First-principles data

formula & symmetry & system & method & result \\
\hline
CuZn2GaS4 & I-42m & +0.75% uniaxial strain along [001] & PBEsol & softest optical mode frequency at q = 0 (negative if unstable) 88.14 cm⁻¹; ε$_∞$ (isotropic average) 7.192; n$_{avg}$ (long-wavelength limit, mean over directions) 2.682 \\
NaAs & P2$_1$2$_1$2$_1$ & P = 2 GPa & TPSS & reciprocal of the direction-averaged inverse hole effective mass 0.634 mₑ \\